Calculated properties

Calculations on Zr on Si's site next to interstitial K in α-quartz SiO2 [P3221] (charge 0, spin 1/2, about C1 symmetry, nucleus: K with 8 O at 2.43 to 3.04 Å, part of the defect, 3.22 Å from the atom with the most spin) with r2SCAN on HSE06 geometries (remark: this charge is never the stable one) yield a ³⁹K quadrupole coupling χ = eQV_zz/h of -5.12 MHz and an integrated spin magnetization in the atom's Voronoi volume of 0.010 electrons.
With r2SCAN on HSE06 geometries, we obtain for the Ca$_{Al}$-Ti$_{Al}$ complex in wurtzite aluminum nitride (charge -1, spin 1/2, about Cs symmetry, nucleus: Ti with 4 N at 1.90 to 2.05 Å, part of the defect and with the most spin) (remark: not checked against measurements) a nuclear quadrupole coupling constant C$_{Q}$ of ⁴⁷Ti of 23.3 MHz.
Calculations on an O atom (bonded to 2 In and 2 Zn at 2.00 to 2.30 Å) in a-InGaZnO (In:Ga:Zn = 1:2:1) (no defects, quench #6) with r2SCAN with semicore states (remark: such values missed their lab check; a learned potential made the glass) yield a ¹⁷O NMR quadrupolar coupling parameter C_Q of 1.69 MHz.
With transition-state theory on ωB97M-V//r2SCAN+rVV10, we obtain for the ligand transfer F* + AlCl3 → Cl* + AlFCl2, which hands Cl to a top Hf atom (originally bonded to 6 F) on HfF$_{4}$(100) surface (periodic surface cell, 1.52 nm² in area) (remark: r2SCAN+rVV10 missed its lab check on barriers; the products lie above the transition state) a log10 of the surface reaction rate constant in s⁻¹ at 150 °C, from the adsorbed state of 8.0, a log10 of the surface reaction rate constant in s⁻¹ at 250 °C, from the adsorbed state of 8.7 and a log10 of the surface reaction rate constant in s⁻¹ at 350 °C, from the adsorbed state of 9.2.
With RPBE//rev-vdW-DF2, we obtain for the decomposition of chemisorbed or physisorbed Hf(NH$_{3}$)F$_{4}$ to surface-bound Hf(NH$_{2}$)F$_{4}$ and H on Hf/N-terminated HfN(100) an intrinsic activation energy of the surface step, from the adsorbed reactant of 1.20 eV.
Calculations on the removal of one surface atom as AsH3(g) on GaAs(110) surface carrying 17.7 adsorbed hydrogen atoms per nm², with no adsorbates beforehand (periodic surface cell, 1.35 nm² in area) with rev-vdW-DF2//r2SCAN+rVV10 (remark: not checked against measurements; a rebuilt layer, which a real surface needn't reach; an upper bound) yield a removal energy of the most easily removed site found, with surface species providing any ligands of 0.18 eV.
With HISS, we obtain for a Se vacancy with added 2 F near the interface of amorphous Al2O3 on monolayer WSe2 (distance to interface 1 = 1.6 Å, in 1L-WSe$_{2}$) (remark: one site in one model; a metastable level in HSE06; the passivant doesn't stay bonded at the defect; the same calculation in HSE06 missed its lab check) a defect level (-2/-3) above the valence band edge of monolayer WSe$_{2}$ of 1.44 eV.
With rev-vdW-DF2, we obtain for the surface reaction BH$_{3}$* → BH$_{2}$* + H* over Ru(10$\bar{1}$5) in the presence of 1.8 adsorbed acac groups per nm² (1.69 nm² cell, acac: acetylacetonate) (remark: this method missed its lab check on clean surfaces' barriers; the barrier may be too high, as the path starts above the reactants' lowest state) an intrinsic activation energy of the surface step, from the adsorbed reactant of 0.39 eV and a reverse barrier height, E$_{b}$,rev, from products at infinite separation on the surface of 1.12 eV.
Calculations on antipolar o-HfO$_{2}$ (Pbca) with 6.25% Lu cation substitution compensated by 1.56% vacancies on the O sublattice (film constrained in plane to the (111) net of the polar phase, biaxially strained by 0%, own lowest-energy orientation, alloy modeled by one Hf$_{30}$Lu$_{2}$O$_{63}$ SQS) with r2SCAN+rVV10 yield an effective coordination of Lu atoms of 6.4, a mean bond length at Lu sites of 2.215 Å, an effective coordination of Hf atoms of 6.8, a mean bond length at Hf sites of 2.132 Å, an effective coordination of O atoms of 3.4 and a mean bond length at O sites of 2.134 Å.
Calculations on perovskite-type BaZrO$_{3}$ with 2 In on the Zr sublattice and 1 vacancy on the O sublattice per 8 formula units (stress-free Pmm2 phase, lowest-energy configuration sampled) with HSE06 on r2SCAN+rVV10 geometries (remark: not checked against measurements; its symmetry isn't settled) yield a calculated E$_{g}$ of 3.60 eV.
With HSE06 on r2SCAN geometries, we obtain for a Ga atom (bonded to 5 O; 3.35 Å from the defect) at interstitial H (charge +1; as a hydroxyl; nearest metals Zn at 2.5 Å, In at 2.7 Å, Zn at 2.7 Å, In at 2.8 Å and Ga at 3.1 Å) in a-InGaZnO (In:Ga:Zn = 2:3:1) (remark: such values missed their lab check; a learned potential made the glass; includes a lasting rearrangement of the glass) a C_Q(⁷¹Ga) of -13.0 MHz.
With HSE06 on r2SCAN geometries, we obtain for an O atom (bonded to 3 In and 1 Zn; 3.68 Å from the defect) at interstitial H (charge -1; as a hydroxyl; nearest metals Zn at 2.4 Å, Zn at 2.4 Å, Zn at 2.5 Å, In at 2.5 Å and In at 3.1 Å) in amorphous In-Zn-O with In:Zn = 5:1 (remark: such values missed their lab check; a learned potential made the glass; metals trap two of the electrons, and in HSE06 such forms are almost never as stable as charge +1; includes a lasting rearrangement of the glass) a ¹⁷O NMR quadrupolar coupling parameter C_Q of -2.04 MHz.
With transition-state theory on RPBE with rev-vdW-DF2's prefactor, we obtain for a single Os adatom on bare TiN(111), ending in Ti (remark: the same calculation in r2SCAN+rVV10 missed its lab check on barriers; the program warned about an electronic state; the slab's magnetism may be an artefact) a single-path hopping rate in the most favourable direction at 25 °C of 8.2e+06 s⁻¹, a single-path hopping rate in the most favourable direction at 100 °C of 9.6e+07 s⁻¹, a single-path hopping rate in the most favourable direction at 250 °C of 1.6e+09 s⁻¹ and a single-path hopping rate in the most favourable direction at 400 °C of 7.5e+09 s⁻¹.
Calculations on a Be$_{Al}$ center in cubic ordered Ga$_{0.875}$Al$_{0.125}$As [#216] (ordered alloy) with r2SCAN with HSE06 band edges + a hydrogenic model with r2SCAN's band mass (remark: spin-orbit coupling matters here, and is left out; this method missed its lab check) yield an acceptor ionization energy (0/-) of 0.04 eV and a (0/-) CTL below the CBM of 1.45 eV.
With PBEsol ΔSCF on r2SCAN geometries, we obtain for the Be$_{In}$-S$_{P}$ complex in zinc blende indium(III) phosphide (charge 0, atom: S with 1 Be at 2.36 Å and 3 In at 2.64 Å, part of the defect) (remark: such values missed their lab check, which had only other elements; one k-point can split like atoms by about 0.3 eV) a S 2p core-level shift with respect to S_P in the +1 charge state of -0.26 eV.
With PBEsol on HSE06 geometries, we obtain for the W$_{Hf}$-O$_{i}$ complex in ordered Hf$_{0.5}$Zr$_{0.5}$O$_{2}$ [#7] (polar orthorhombic phase, Hf and Zr in alternate (001) planes, charge +1, spin 1/2, about C1 symmetry, nucleus: O with 1 W at 1.95 Å, 1 O at 1.97 Å and 2 Zr at 2.31 to 2.53 Å, part of the defect and with the most spin) (remark: this charge is never the stable one) an isotropic hyperfine interaction with the oxygen-17 nucleus of -29.4 MHz, an axial component of the ¹⁷O hyperfine tensor, (A∥ − A$_{iso}$)/2 of -81.6 MHz, a ¹⁷O nuclear quadrupole coupling e²Qq/h of -5.16 MHz and an integrated spin magnetization in the atom's Voronoi volume of 0.511 electrons.
Calculations on the gas-phase protolysis Cu(dmap)2 + N2H4 → Cu(NH2NH)(dmap) + Hdmap (Hdmap: 1-dimethylamino-2-propanol, dmap: 1-dimethylamino-2-propoxide) with transition-state theory with Eckart tunneling on ωB97M-V//ωB97X-D3(BJ) (remark: this method missed its lab check on rates) yield a log10 of the high-pressure-limit rate constant (cm³ molecule⁻¹ s⁻¹) at 100 °C of -20.6, a log10 of the high-pressure-limit rate constant (cm³ molecule⁻¹ s⁻¹) at 200 °C of -18.7, a log10 of the high-pressure-limit rate constant (cm³ molecule⁻¹ s⁻¹) at 300 °C of -17.9 and a log10 of the high-pressure-limit rate constant (cm³ molecule⁻¹ s⁻¹) at 400 °C of -17.4.
With DFT (PBEsol), we obtain for (La, Ga) co-substituted perovskite BaTiO$_{3}$ (1 La on Ba sites and 1 Ga on Ti sites per 8 formula units) (1 SQS cell, unstressed, sp. gr. R3m, a$_{pc}$ ≤ b$_{pc}$ ≤ c$_{pc}$, monodomain, 0 K, const. strain) (remark: the same calculation in r2SCAN+rVV10 missed its lab check; the cell is polar, so this may be a frozen ferroelectric's response) a lowest eigenvalue of ε(0) of 53.2, a second-largest principal static dielectric constant of 98.2 and a largest eigenvalue of the static dielectric tensor of 98.2.
With r2SCAN+rVV10, we obtain for an O atom (in C2F3O2; bonded to C, and to In of the surface; one of 2 alike) of the adsorbed product of the step OH* + CF3COOH → O2CCF3* + H2O on hydroxylated bixbyite In2O3(111), with 3.4 bridging OH per nm² (coverage 0.56 per nm²) (remark: the product may have lower forms) a d(O–C) of 1.24 Å, an O(adsorbate)-In(surface) bond distance of 2.23 Å and a height relative to the topmost heavy atom of the surface before adsorption of 0.6 Å.
With r2SCAN with a full core hole, we obtain for an O atom (neighbours Ga at 1.82 Å (which has 4 O), Ga at 1.90 Å (6 O), Ga at 1.96 Å (6 O)) in amorphous Ga2O3 (defect-free, quenched sample 8, 1 eV broadening, energy scale calibrated to ZnO's measured peak) (remark: such values missed their lab check; a learned potential made the glass) a rising-edge energy at 0.25 Mb in the O K-edge absorption spectrum of 532.79 eV, an O K-edge XAS centroid (528–548 eV) of 539.21 eV, an O K-edge XANES peak energy (peak 1 of 2) of 535.1 eV and an O K-edge photoabsorption peak location (no. 2 of 2) of 539.2 eV.
Calculations on a Ga atom (bonded to 4 O at 1.80 to 2.00 Å) in InGaZnO$_{4}$ (amorphous, quench rate = 3 K/ps) (no defects, quench #6) with r2SCAN with semicore states (remark: such values missed their lab check; a learned potential made the glass) yield a C_Q(⁷¹Ga) of 25.3 MHz.
Calculations on gaseous ZnMe(OSiMe3) (name: methyl(trimethylsiloxo)zinc) with binary-encounter-Bethe (BEB) theory on G0W0 levels//ωB97X-D3(BJ) (remark: not checked against measurements) yield a Maxwell-averaged electron ionisation rate coefficient ⟨σv⟩ at T$_{e}$ = 2 eV of 4e-16 m³/s, a Maxwell-averaged electron ionisation rate coefficient ⟨σv⟩ at T$_{e}$ = 3 eV of 3.6e-15 m³/s, a Maxwell-averaged electron ionisation rate coefficient ⟨σv⟩ at T$_{e}$ = 5 eV of 2.5e-14 m³/s and a Maxwell-averaged electron ionisation rate coefficient ⟨σv⟩ at T$_{e}$ = 10 eV of 1.4e-13 m³/s.
With LAK on r2SCAN geometries, we obtain for a Zn atom (bonded to 4 O; 2.39 Å from the defect) at interstitial H (charge +1; as a hydroxyl; nearest metals Zn at 2.4 Å, Zn at 2.4 Å, Zn at 2.6 Å, Ga at 2.8 Å and Zn at 2.8 Å) in a-InGaZnO (In:Ga:Zn = 1:3:6) (remark: such values missed their lab check; a learned potential made the glass; includes a lasting rearrangement of the glass) a C_Q(⁶⁷Zn) of -28.1 MHz.
With hybrid DFT (HSE06), we obtain for the N$_{O}$-H$_{i}$ complex in θ-aluminum oxide [#12] (charge -1, spin 1/2, on the O site with 3 Al at a mean 1.83 Å, about Cs symmetry, nucleus: O with 4 Al at 1.84 to 2.00 Å, 2.38 Å from the atom with the most spin, mean of 2 alike) (remark: this charge is never the stable one) an integrated p spin density inside the atomic PAW sphere of 0.016 electrons.
With ωB97M-V/SMD//B3LYP-D4, we obtain for aqueous Ge-O scission with H$_{3}$PO$_{4}$ as the etching species (Ge(OH)$_{3}$-OSiH$_{3}$ cluster for SiGe oxide) (1 M etchant, 2 more waters treated explicitly, associative channel) (remark: this method missed its lab check) a relative Gibbs energy of the pre-reactive complex (25 °C, separated reactants as zero) of 19.2 kJ/mol, a ΔG‡(TS1) vs. separated reactants (Ge–O formation, 25 °C) of 21.4 kJ/mol, a free-energy difference at 25 °C (first intermediate, an adduct, minus separated reactants) of 10.7 kJ/mol, a ΔG(IM2) relative to isolated reactants (adduct, T = 25 °C) of 37.8 kJ/mol, a free energy of the third transition state (Ge-O bond breaking) with respect to the isolated reactants at 25 °C of 39.7 kJ/mol and a relative Gibbs energy of the post-reaction complex (25 °C, separated reactants as zero) of 15.9 kJ/mol.
With HSE06-D3(BJ)//r2SCAN+rVV10, we obtain for the reaction Ge* + 2 AlCl3(g) → [2 Al in Ge's place, with 2 Cl adsorbed]* + GeCl4(g) at a top Ge atom (originally bonded to 5 O) on bare rutile GeO2(110) (1.43 nm² cell) (remark: not checked against measurements; sensitive to the slab's thickness; the new atom lies far from the old one's site) a ΔE$_{rxn}$ of the conversion of -5.07 eV.
With r2SCAN+rVV10, we obtain for the reaction Al(CH3)3(g) + NH2* → NH(Al(CH3)2)* + CH4(g) (exchange with a surface group; the two bonds swap partners) at a surface In atom on otherwise clean InN(10$\bar{1}$0) surface (co-adsorbed H on an adjacent N, slab supercell with 1.61 nm² surface area per side) (remark: the surface rearranged as it relaxed) a zero-point vibrational energy (ZPVE) correction to the barrier height, measured from the adsorbed state of -0.14 eV, a ΔZPE of the transition state relative to the separated reactants of -0.07 eV, a ZPE(adsorbed state before reaction) − ZPE(separated reactants) of 0.07 eV and a zero-point vibrational contribution to the energy of reaction, from isolated reactants to isolated products of 0.00 eV.
With DFT (r2SCAN), we obtain for an O vacancy near the SiO$_{2}$ interface on the polar faces of 4H-SiC (model 3) (a-SiO$_{2}$ on 4H-SiC(000$\bar{1}$) (carbon face), 5.2 Å from interface 2 into the amorphous layer, 2 Si neighbours, E$_{F}$ at the 4H-SiC valence band maximum, O$_{2}$ molecule reference) (remark: one site in one model; not checked against measurements) a formation energy (q = +1) of 6.27 eV and a formation energy (q = 0) of 5.98 eV.
With DFT (r2SCAN), we obtain for Ga-site Zn in the core of the 30° Ga-core Shockley partial in cubic gallium(III) phosphide [#216] (Burgers vector 1/6⟨112⟩, line along ⟨110⟩, glide plane (111), core structure: glide set, with its core atoms paired along the line, one defect per 15.4 Å of line) a shortest interatomic distance from Zn in the bulk crystal (charge state -1) of 2.35 Å and a Löwdin atomic charge on Zn in the bulk (q = -1) of 1.29 e.
With rev-vdW-DF2, we obtain for the reaction Hf(MeCp)(CH3)* → Hf(MeCp)* + CH3* on Si-terminated HfSi(210) (axes b < c < a) (remark: this method puts whole depositions too far uphill) a surface reaction energy ΔE, each adsorbate in its own cell of 0.99 eV.
Calculations on an O atom (neighbours In at 2.10 Å (which has 5 O), In at 2.15 Å (5 O), In at 2.16 Å (6 O); 2.56 Å from the defect) at interstitial H (charge -1; as H on metal; nearest metals In at 1.8 Å, Ga at 2.3 Å, Ga at 2.5 Å, In at 3.0 Å and In at 3.1 Å) in amorphous In-Ga-O with In:Ga = 1:2 with DFT (r2SCAN) (remark: not checked against measurements; a learned potential made the glass; usually not the lowest form at this charge; without the cell's charged background, about 0.2 eV higher per unit of positive charge; with the core hole its sign may differ) yield an O 1s XPS binding energy shift (initial-state approximation) referenced to the mean of all O sites in the defect-free film of -0.71 eV and an initial-state oxygen 1s core-electron binding energy minus that of the same atom without the defect of -0.61 eV.
Calculations on an O atom (bonded to 3 Zr at 2.05 to 2.11 Å; 3.4 Å from the defect's centre; 4.9 Å into the amorphous ZrO2 from the interface) at interstitial H (charge +1; 4.1 Å into the amorphous ZrO2 from the interface) in a stack of amorphous ZrO2 on amorphous Al2O3 with r2SCAN ΔSCF on HSE06 geometries (remark: atoms' shifts narrowly missed their lab check; one small model of the interface) yield an oxygen 1s binding energy minus its average over the interior of the amorphous ZrO$_{2}$ lacking the defect of 0.26 eV.